Computed values

derived from HSE06 and from a hydrogen-like model (on r2SCAN+rVV10's band mass) predicts that the point defect Na_Cd in tetragonal silver cadmium aluminum telluride AgCd2AlTe4 [I-42m] has an impurity acceptor level depth, measured from the closest band edge of 0.06 eV. a hydrogen-like model (on r2SCAN's band mass) predicts that the point defect Be_Al in rhombohedral Al2CO [R-3m] (remark: a hydrogen-like estimate) has a deepest defect transition level, from the nearer of the VBM and CBM of 0.07 eV and a Be acceptor level above the valence band maximum of 0.07 eV.